Calculated properties

crystal; space group; theory; result
SrAu₅Si₂Bi; P4/mmm; r2SCAN meta-GGA; "orbital-resolved DOS at EF for Sr 4d (eV⁻¹ per Sr atom) 0.39; orbital-resolved DOS at EF for Au 5d (eV⁻¹ per Au atom) 0.098; orbital-resolved DOS at EF for Si 3p (eV⁻¹ per Si atom) 0.44; orbital-resolved DOS at EF for Bi 6s (eV⁻¹ per Bi atom) 0.008; orbital-resolved DOS at EF for Bi 6p (eV⁻¹ per Bi atom) 0.77"
HfTiNi₂Ge₄; P4mm; r2SCAN meta-GGA; "orbital-resolved DOS at EF for Hf 5d (eV⁻¹ per Hf atom) 0.75; orbital-resolved DOS at EF for Ti 3d (eV⁻¹ per Ti atom) 1.29; orbital-resolved DOS at EF for Ni 3d (eV⁻¹ per Ni atom) 0.66; orbital-resolved DOS at EF for Ge 4s (eV⁻¹ per Ge atom) 0.026; orbital-resolved DOS at EF for Ge 4p (eV⁻¹ per Ge atom) 0.25"
Ag₄Zn₅Sn; Immm; r2SCAN meta-GGA; "orbital-resolved DOS at EF for Ag 4d (eV⁻¹ per Ag atom) 0.049; orbital-resolved DOS at EF for Zn 3d (eV⁻¹ per Zn atom) 0.006; orbital-resolved DOS at EF for Sn 5s (eV⁻¹ per Sn atom) 0.059; orbital-resolved DOS at EF for Sn 5p (eV⁻¹ per Sn atom) 0.69"
Zr₂Pd₄Pt; C2/m; r2SCAN meta-GGA; "orbital-resolved DOS at EF for Zr 4d (eV⁻¹ per Zr atom) 0.56; orbital-resolved DOS at EF for Pd 4d (eV⁻¹ per Pd atom) 0.11; orbital-resolved DOS at EF for Pt 5d (eV⁻¹ per Pt atom) 0.18"
Ba₃Pd₄Al₄; Cmcm; r2SCAN meta-GGA; "orbital-resolved DOS at EF for Ba 5d (eV⁻¹ per Ba atom) 0.58; orbital-resolved DOS at EF for Pd 4d (eV⁻¹ per Pd atom) 0.17; orbital-resolved DOS at EF for Al 3p (eV⁻¹ per Al atom) 0.58"
LaRhPtGa₂; P4/nmm; r2SCAN meta-GGA; "orbital-resolved DOS at EF for La 5d (eV⁻¹ per La atom) 0.64; orbital-resolved DOS at EF for La 4f (eV⁻¹ per La atom) 0.076; orbital-resolved DOS at EF for Rh 4d (eV⁻¹ per Rh atom) 0.22; orbital-resolved DOS at EF for Pt 5d (eV⁻¹ per Pt atom) 0.21; orbital-resolved DOS at EF for Ga 4s (eV⁻¹ per Ga atom) 0.037; orbital-resolved DOS at EF for Ga 4p (eV⁻¹ per Ga atom) 0.38"
Ba6Si2I3Br; C2/m; r²SCAN+rVV10; "orbital-resolved DOS at EF for Ba 5d (eV⁻¹ per Ba atom) 0.15; orbital-resolved DOS at EF for Si 3p (eV⁻¹ per Si atom) 0.43; orbital-resolved DOS at EF for I 5p (eV⁻¹ per I atom) 0.005; orbital-resolved DOS at EF for Br 4p (eV⁻¹ per Br atom) 0.001"
Ni₂MnTe₆; C2/m; r²SCAN+rVV10; "orbital-resolved DOS at EF for Ni 3d (eV⁻¹ per Ni atom) 0.38; orbital-resolved DOS at EF for Mn 3d (eV⁻¹ per Mn atom) 0.41; orbital-resolved DOS at EF for Te 5s (eV⁻¹ per Te atom) 0.013; orbital-resolved DOS at EF for Te 5p (eV⁻¹ per Te atom) 0.52"
Ge₁₄Si₁₅P₃; P1; r2SCAN meta-GGA; "orbital-resolved DOS at EF for Ge 4s (eV⁻¹ per Ge atom) 0.059; orbital-resolved DOS at EF for Ge 4p (eV⁻¹ per Ge atom) 0.098; orbital-resolved DOS at EF for Si 3p (eV⁻¹ per Si atom) 0.11; orbital-resolved DOS at EF for P 3p (eV⁻¹ per P atom) 0.12"
LaY₃Ag₄; P4/mmm; r2SCAN meta-GGA; "orbital-resolved DOS at EF for La 5d (eV⁻¹ per La atom) 1.16; orbital-resolved DOS at EF for La 4f (eV⁻¹ per La atom) 0.11; orbital-resolved DOS at EF for Y 4d (eV⁻¹ per Y atom) 0.80; orbital-resolved DOS at EF for Ag 4d (eV⁻¹ per Ag atom) 0.059"
WFe₄Pt₅; P4/mmm; r2SCAN meta-GGA; "orbital-resolved DOS at EF for W 5d (eV⁻¹ per W atom) 0.75; orbital-resolved DOS at EF for Fe 3d (eV⁻¹ per Fe atom) 0.72; orbital-resolved DOS at EF for Pt 5d (eV⁻¹ per Pt atom) 0.23"
ZnGa₅Al₆; C2/m; r2SCAN meta-GGA; "orbital-resolved DOS at EF for Zn 3d (eV⁻¹ per Zn atom) 0.016; orbital-resolved DOS at EF for Ga 4s (eV⁻¹ per Ga atom) 0.12; orbital-resolved DOS at EF for Ga 4p (eV⁻¹ per Ga atom) 0.23; orbital-resolved DOS at EF for Al 3p (eV⁻¹ per Al atom) 0.22"
K4ThPu3Se8; R-3m; r²SCAN+rVV10; "orbital-resolved DOS at EF for Th 6d (eV⁻¹ per Th atom) 0.11; orbital-resolved DOS at EF for Th 5f (eV⁻¹ per Th atom) 0.11; orbital-resolved DOS at EF for Pu 6d (eV⁻¹ per Pu atom) 0.16; orbital-resolved DOS at EF for Pu 5f (eV⁻¹ per Pu atom) 2.80; orbital-resolved DOS at EF for Se 4p (eV⁻¹ per Se atom) 0.024"
K₂MgPd₃F₁₂; C2/m; r2SCAN meta-GGA; "orbital-resolved DOS at EF for Pd 4d (eV⁻¹ per Pd atom) 0.20; orbital-resolved DOS at EF for F 2p (eV⁻¹ per F atom) 0.036"
Ca6PtP2; P-62m; r²SCAN+rVV10; "orbital-resolved DOS at EF for Ca 3d (eV⁻¹ per Ca atom) 0.33; orbital-resolved DOS at EF for Pt 5d (eV⁻¹ per Pt atom) 0.051; orbital-resolved DOS at EF for P 3p (eV⁻¹ per P atom) 0.13"
Hf₂ZnIn; P4/mmm; r2SCAN meta-GGA; "orbital-resolved DOS at EF for Hf 5d (eV⁻¹ per Hf atom) 1.32; orbital-resolved DOS at EF for Zn 3d (eV⁻¹ per Zn atom) 0.030; orbital-resolved DOS at EF for In 5s (eV⁻¹ per In atom) 0.012; orbital-resolved DOS at EF for In 5p (eV⁻¹ per In atom) 0.21"
LaW₈O₂₄; I4/mmm; r²SCAN+U; "orbital-resolved DOS at EF for La 5d (eV⁻¹ per La atom) 0.018; orbital-resolved DOS at EF for La 4f (eV⁻¹ per La atom) 0.020; orbital-resolved DOS at EF for W 5d (eV⁻¹ per W atom) 0.45; orbital-resolved DOS at EF for O 2p (eV⁻¹ per O atom) 0.030"
ScTeS; Cmcm; r²SCAN+rVV10; "orbital-resolved DOS at EF for Sc 3d (eV⁻¹ per Sc atom) 0.43; orbital-resolved DOS at EF for Te 5s (eV⁻¹ per Te atom) 0.029; orbital-resolved DOS at EF for Te 5p (eV⁻¹ per Te atom) 0.25; orbital-resolved DOS at EF for S 3p (eV⁻¹ per S atom) 0.035"
Rh₂PdPt₃; P4/mmm; r2SCAN meta-GGA; "orbital-resolved DOS at EF for Rh 4d (eV⁻¹ per Rh atom) 1.64; orbital-resolved DOS at EF for Pd 4d (eV⁻¹ per Pd atom) 1.26; orbital-resolved DOS at EF for Pt 5d (eV⁻¹ per Pt atom) 1.15"
Sr₂Zn₅Ge₃; Ibam; r2SCAN meta-GGA; "orbital-resolved DOS at EF for Sr 4d (eV⁻¹ per Sr atom) 0.28; orbital-resolved DOS at EF for Zn 3d (eV⁻¹ per Zn atom) 0.009; orbital-resolved DOS at EF for Ge 4s (eV⁻¹ per Ge atom) 0.026; orbital-resolved DOS at EF for Ge 4p (eV⁻¹ per Ge atom) 0.31"
AcIrZn; P6₃/mmc; r2SCAN meta-GGA; "orbital-resolved DOS at EF for Ac 6d (eV⁻¹ per Ac atom) 0.80; orbital-resolved DOS at EF for Ac 5f (eV⁻¹ per Ac atom) 0.11; orbital-resolved DOS at EF for Ir 5d (eV⁻¹ per Ir atom) 0.31; orbital-resolved DOS at EF for Zn 3d (eV⁻¹ per Zn atom) 0.011"
ThNi₄Cd; F4̄3m; r2SCAN meta-GGA; "orbital-resolved DOS at EF for Th 6d (eV⁻¹ per Th atom) 0.11; orbital-resolved DOS at EF for Th 5f (eV⁻¹ per Th atom) 0.077; orbital-resolved DOS at EF for Ni 3d (eV⁻¹ per Ni atom) 0.47; orbital-resolved DOS at EF for Cd 4d (eV⁻¹ per Cd atom) 0.004"
Ca5Mg4; C2/m; r2SCAN meta-GGA; orbital-resolved DOS at EF for Ca 3d (eV⁻¹ per Ca atom) 0.90
FeIrSi; Pnma; r2SCAN meta-GGA; "orbital-resolved DOS at EF for Fe 3d (eV⁻¹ per Fe atom) 1.00; orbital-resolved DOS at EF for Ir 5d (eV⁻¹ per Ir atom) 0.40; orbital-resolved DOS at EF for Si 3p (eV⁻¹ per Si atom) 0.16"